DFT results

crystal & symmetry & system & functional & remark & result \\
\hline
Mn3Co & Pm-3m & Cu substituting for Co, 1 in 8 & r²SCAN & doubtful & density of states within about 0.4 eV of the Fermi level 0.609 states/eV per atom; spin polarisation near the Fermi level -14.06 %; net spin moment of the cell 3.058 μB; largest spin moment on one atom 2.731 μB \\
Cd$_{3}$Zn$_{5}$Te$_{8}$ (cadmium zinc telluride) & Pmm2, No. 25 & bismuth replacing tellurium ($\mathrm{Bi_{Te}}$) (site 5 of 6), 1 out of 16 & r2SCAN+D3(BJ)-ATM & doubtful & substitution energy 1.96 eV \\
CaNiAgGe (calcium nickel silver germanide) & P4/nmm, No. 129 & silicon replacing germanium ($\mathrm{Si_{Ge}}$), 1 out of 8 & GGA-PBEsol & - & substitution energy -0.16 eV \\
RbKS (rubidium potassium sulfide) & Pnma, No. 62 & selenium replacing sulfur ($\mathrm{Se_{S}}$), 1 out of 8 & HISS & - & computed widest gap near the Fermi level 3.663 eV; computed gap between filled and empty levels 3.663 eV \\
BeP$_{2}$ (beryllium phosphide) & C2/c, No. 15 & iridium replacing phosphorus ($\mathrm{Ir_{P}}$) (site 1 of 5), 1 out of 16 & GGA-PBEsol & - & computed widest gap near the Fermi level 0.625 eV; computed gap between filled and empty levels 0.625 eV \\
WMoAl2N4 & P3m1 & (11-20) surface, 4.5 Å film & HSE & - & electron affinity 3.14 eV \\
hexagonal close-packed Al & - & substitutional zinc atom ($\mathrm{Zn_{Al}}$), 1 out of 48 & HSE & - & density of states within about 0.4 eV of the Fermi level 0.384 states/eV per atom \\
Sr-Au-Zn compound SrAu$_{2}$Zn$_{2}$ & I4/mmm, No. 139 & (100)-oriented surface, 4.2 Å thick layer & r2SCAN+D3(BJ) & - & computed band gap 0.00 eV \\
Nb-Sn compound Nb$_{2}$Sn & I4/mmm, No. 139 & - & OFR2 & - & density of states within about 0.4 eV of the Fermi level 0.534 states/eV per atom \\
CaPd3Au2 & P6/mmm & La substituting for Ca, 1 in 6 & r²SCAN & - & density of states within about 0.4 eV of the Fermi level 0.485 states/eV per atom \\
Pb2 S1 Se2 Sn1 (010) surface & Imm2, No. 44 & 12.0 Å thick layer & r²SCAN & - & electron affinity 3.17 eV \\
Hf$_{4}$ZrC$_{5}$ (hafnium zirconium carbide) & I4/m, No. 87 & (001)-oriented surface, 9.2 Å thick layer & HSE & - & density of states within about 0.2 eV of the Fermi level 0.087 states/eV per atom \\
HfTe (hafnium telluride) & P4/nmm, No. 129 & - & HSE06+D3(BJ) & doubtful: it includes the strain energy of another functional's geometry & energy of formation -0.87 eV per atom \\
MgVO$_{3}$ (magnesium vanadium oxide) & Cmcm, No. 63 & (110)-oriented surface, 18.6 Å thick layer & DFT-LDA & - & net moment 0.20 μB per atom \\
Ge2 Se1 Te1 & Pmc2$_{1}$, No. 26 & nanosheet, layer number N = 1 & GW (G0W0 from r2SCAN) & - & computed smallest direct gap 1.589 eV \\
C2 Ge2 Nb3 Ti1 & P3m1, No. 156 & vanadium replacing titanium, 1 out of 4 & r²SCAN & - & density of states within about 0.4 eV of the Fermi level 0.444 states/eV per atom \\
Sr$_{3}$In$_{4}$Ge$_{2}$ (strontium indium germanide) & C2/m, No. 12 & (110)-oriented surface, 12.9 Å thick layer & HSE & - & computed band gap 0.00 eV \\
Ba-Ga compound BaGa & I4/mmm, No. 139 & (100)-oriented surface, 11.0 Å thick layer & rVV10+SOC & doubtful: it includes the strain energy of another functional's geometry & surface energy 0.75 J/m² \\
AuCl (gold chloride) & I4$_{1}$/amd, No. 141 & lead replacing gold ($\mathrm{Pb_{Au}}$), 1 out of 16 & HSE & - & computed widest gap near the Fermi level 1.693 eV; computed gap between filled and empty levels 0.116 eV; net spin moment of the cell 0.999 μB; largest spin moment on one atom 0.255 μB \\
spinel Ni$_{2}$GeO$_{4}$ & - & aluminum replacing nickel ($\mathrm{Al_{Ni}}$), 1 out of 8 & HSE & doubtful: it includes the strain energy of another functional's geometry & substitution energy -1.34 eV \\
LaHfNbN$_{3}$ (lanthanum hafnium niobium nitride) & P2$_{1}$/m, No. 11 & (100)-oriented surface, 5.6 Å thick layer & vdW-DF-C09 & - & work function 2.33 eV \\
LiYS$_{2}$ (lithium yttrium sulfide) & I4$_{1}$/amd, No. 141 & neutral antisite lithium on the yttrium sublattice ($\mathrm{Li_{Y}}$), 32-site supercell & HISS & - & computed widest gap near the Fermi level 3.094 eV; computed gap between filled and empty levels 0.000 eV; net spin moment of the cell 2 μB; largest spin moment on one atom 0.230 μB \\
Bi1 C2 Sc4 & R$\bar{3}$m, No. 166 & lead replacing bismuth ($\mathrm{Pb_{Bi}}$), 1 out of 4 & PET-MAD-S 1.6 (machine-learned potential) & - & substitution energy 0.03 eV \\
Sc-Cu-Al compound Sc$_{3}$Cu$_{2}$Al & P4/mmm, No. 123 & - & r²SCAN & - & volume 17.8 Å³ per atom \\